Simulation summary

[rev-vdW-DF2] reaction Ti(HN(CH3)2)N* → TiN* + HN(CH3)2* on N/Ti-terminated TiN(100): d(Ti–N) at the transition state for the bond being cleaved = 2.67 angstrom, magnitude of the imaginary frequency at the transition state in the rigid-slab approximation = 158 cm⁻¹, net Bader charge of the adsorbate at the transition state = -0.11 e, zero-point vibrational energy correction to the forward reaction barrier = -0.02 eV